Calculated properties

orthorhombic Br1 S1 Sb1 in Pnma by r2SCAN and r2SCAN+rVV10 → static permittivity 99.1
trigonal C6 K2 N6 Pt1 in P-31m by r2SCAN meta-GGA → static permittivity 3.3